Calculated properties

Calculations on NaCl-type BrLi (on the r2SCAN structure) with QSGW yield a calculated least direct gap of 8.65 eV. In experiments on it, the band gap is 7.6 eV (NaCl structure).
With revPBE, we obtain for cubic I6Rb2Te (space group Fm-3m) a volume of 53.3 Å³ per atom.
Calculations on hexagonal Ba3NiO9Sb2 (space group P6_3mc) with revPBE+D3 yield a lattice constant a of 5.821 Å and a lattice constant c of 14.418 Å. Experimentally, it has a = 5.837, c = 14.392 Å (hexagonal elpasolite, X-ray diffraction).
Calculations on BaMnF4 (space group Cmc21) with GGA-PBEsol yield a formation energy of -3.06 eV per atom.